Simulation summary

With HSE12, we obtain for Sc3GeSe2 in Immm, #71 (uniaxially strained by -3% along [100]) (remark: without LO-TO splitting) an ω_max(Γ) of 278 1/cm. Calculations on Ag2YMg in Fm-3m, #225 with PET-OMAD-S (machine-learned potential) (remark: without LO-TO splitting) yield an ω_max(Γ) of 210 1/cm.